First-principles data

When Ti₄CN₃ (space group Cmmm) (+1% biaxial strain in the (100) plane) is calculated with PBE, the maximum first-shell bond length around carbon is 2.131 Å and the out-of-plane strain ε⊥ for the (100) orientation is -0.526 %. We ran PBE on Si2CN4 (space group Aea2) (+1.2% biaxial strain in the (001) plane) and found that its maximum first-shell bond length around carbon is 1.216 Å and its out-of-plane strain ε⊥ for the (001) orientation is -0.639 %. When SiC (space group Amm2) is calculated with PBEsol, the maximum first-shell bond length around carbon is 1.891 Å. When Cu₄SiCO₆ (space group C2) (at 4 GPa) is calculated with PBE, the maximum first-shell bond length around carbon is 1.319 Å and the volumetric change is -7.813 %. We ran PBEsol on CHfSiO6 (space group P1) (+1% biaxial strain in the (100) plane) and found that its maximum first-shell bond length around carbon is 1.533 Å and its out-of-plane strain ε⊥ for the (100) orientation is -0.666 %. We ran PBEsol on Ge₂SiC (space group Pmm2) (at 9 GPa) and found that its maximum first-shell bond length around carbon is 1.980 Å and its volumetric change is -7.152 %. We ran PBE on W₃NbC₄ (space group Imm2) (-1.5% biaxial strain in the (100) plane) and found that its maximum first-shell bond length around carbon is 2.244 Å and its out-of-plane strain ε⊥ for the (100) orientation is 1.058 %. When CSi7 (space group Pm) (-4.5% uniaxial strain along [100]) is calculated with r2SCAN, the maximum first-shell bond length around carbon is 2.084 Å and the mean transverse strain ε_trans is 0.687 %. We ran PBE on MoNbTa₂C₄ (space group Cm) (+0.8% biaxial strain in the (001) plane) and found that its maximum first-shell bond length around carbon is 2.306 Å and its out-of-plane strain ε⊥ for the (001) orientation is -0.443 %. When GeSiCSn (space group Pmm2) (at 12 GPa) is calculated with r2SCAN, the maximum first-shell bond length around carbon is 1.860 Å and the volumetric change is -9.349 %. We ran PBEsol on Ti₃Hf₂SiCN₃ (space group Imm2) (at 3 GPa) and found that its maximum first-shell bond length around carbon is 2.250 Å and its volumetric change is -1.997 %. When TaNb2W3C5 (space group Cm) (+2% biaxial strain in the (010) plane) is calculated with r2SCAN, the maximum first-shell bond length around carbon is 2.323 Å and the out-of-plane strain ε⊥ for the (010) orientation is -1.330 %. We ran r2SCAN on Hf2NbTi2C5 (space group Imm2) (+2% biaxial strain in the (001) plane) and found that its maximum first-shell bond length around carbon is 2.315 Å and its out-of-plane strain ε⊥ for the (001) orientation is -0.925 %. We ran PBE on Zr₄HfC₂N₃ (space group Cm) (-0.8% biaxial strain in the (001) plane) and found that its maximum first-shell bond length around carbon is 2.326 Å and its out-of-plane strain ε⊥ for the (001) orientation is 0.422 %. When BaNCTeCl (space group P21/m) (+1.2% biaxial strain in the (100) plane) is calculated with PBE, the maximum first-shell bond length around carbon is 1.184 Å and the out-of-plane strain ε⊥ for the (100) orientation is -0.795 %. When Sb₂CO₅ (space group Imm2) (at 4.5 GPa) is calculated with PBE+D3(BJ), the maximum first-shell bond length around carbon is 1.282 Å and the volumetric change is -4.706 %. When NbTaCN (space group Cm) (-2.4% uniaxial strain along [010]) is calculated with PBEsol, the maximum first-shell bond length around carbon is 2.243 Å and the mean transverse strain ε_trans is 0.617 %. When WMo3C4 (space group Pmm2) (+2.4% biaxial strain in the (001) plane) is calculated with r2SCAN, the maximum first-shell bond length around carbon is 2.242 Å and the out-of-plane strain ε⊥ for the (001) orientation is -1.382 %. We ran r2SCAN on ordered Ge₀.₅Si₄.₅C (space group Cm) (+1.5% biaxial strain in the (010) plane) and found that its maximum first-shell bond length around carbon is 2.077 Å and its out-of-plane strain ε⊥ for the (010) orientation is -0.778 %. When TiTa2NbC4 (space group C2/m) (+2% uniaxial strain along [100]) is calculated with r2SCAN, the maximum first-shell bond length around carbon is 2.250 Å and the mean transverse strain ε_trans is -0.445 %. We ran PBEsol on WC (space group Cmcm) (-3.6% uniaxial strain along [100]) and found that its maximum first-shell bond length around carbon is 2.198 Å and its mean transverse strain ε_trans is 1.430 %. We ran PBE on Ti₃Hf₂B₂C₃ (space group Cm) (+1% biaxial strain in the (010) plane) and found that its maximum first-shell bond length around carbon is 2.359 Å and its out-of-plane strain ε⊥ for the (010) orientation is -0.423 %. We ran PBEsol on W2C (space group Pbcn) (-1.6% uniaxial strain along [001]) and found that its maximum first-shell bond length around carbon is 2.111 Å and its mean transverse strain ε_trans is 0.499 %. We ran r2SCAN on Ge6SiC5 (space group Cm) (at 12 GPa) and found that its maximum first-shell bond length around carbon is 2.162 Å and its volumetric change is -7.486 %.